{"formula": "one titanium atom on an unsupported 1H-MoS2 monolayer with two neighbouring columns of sulfur removed", "case": "adatom at its adsorption site, supercell with 77 sheet atoms", "xc": "r2SCAN+rVV10", "E_HOMO vs. vacuum level on the side with the atom [eV]": -5.59, "LUMO level, with the atom-side vacuum level as zero [eV]": -4.75}
{"formula": "single Pt atom on free-standing monolayer 1H-MoSe2 with a single Mo vacancy", "case": "adatom at its adsorption site, supercell with 80 sheet atoms", "xc": "r2SCAN+rVV10", "E_HOMO vs. vacuum level on the side with the atom [eV]": -5.19, "LUMO level, with the atom-side vacuum level as zero [eV]": -4.58}
{"formula": "Rh adatom on suspended single-layer 1H-MoS2 with a single Re_Mo substitution", "case": "adatom at its adsorption site, supercell with 81 sheet atoms", "xc": "HSE06+rVV10 on r2SCAN+rVV10 geometries", "E_HOMO vs. vacuum level on the side with the atom [eV]": -5.90, "LUMO level, with the atom-side vacuum level as zero [eV]": -4.19}
{"formula": "single Al atom on free-standing monolayer 1H-WS2 with a single W vacancy", "case": "adatom at its adsorption site, supercell with 80 sheet atoms", "xc": "r2SCAN+rVV10", "remark": "the spin state depends on the k-mesh", "E_HOMO vs. vacuum level on the side with the atom [eV]": -5.75, "LUMO level, with the atom-side vacuum level as zero [eV]": -5.20}
{"formula": "free-standing monolayer 1H-MoS2 with a vacancy of one Mo and all its six S neighbours", "case": "sheet supercell, N_atoms = 74", "xc": "r2SCAN+rVV10", "top filled electronic level, measured from the vacuum level [eV]": -5.71, "LUMO energy relative to the vacuum level [eV]": -5.42}
{"formula": "lone lithium atom on a free-standing one-layer h-BN membrane with a 21.8° pentagon/heptagon tilt grain boundary of the B-B bonded type", "case": "landing site when arriving from above, periodic 96-atom sheet", "xc": "r2SCAN+rVV10", "remark": "the cell has a second, opposite boundary", "E_HOMO vs. vacuum level on the side with the atom [eV]": -2.78, "LUMO level, with the atom-side vacuum level as zero [eV]": -1.63}
{"formula": "one Zr atom on free-standing monolayer h-BN with a four-atom hole (one N and its three neighbours)", "case": "where it lands, in a periodic sheet of 68 atoms", "xc": "r2SCAN+rVV10", "E_HOMO vs. vacuum level on the side with the atom [eV]": -5.84, "LUMO level, with the atom-side vacuum level as zero [eV]": -5.32}
{"formula": "one Ni atom on free-standing monolayer 1H-WSe2 with two neighbouring empty Se columns", "case": "where it lands, in a periodic sheet of 77 atoms", "xc": "HSE06+rVV10 on r2SCAN+rVV10 geometries", "E_HOMO vs. vacuum level on the side with the atom [eV]": -5.50, "LUMO level, with the atom-side vacuum level as zero [eV]": -4.29}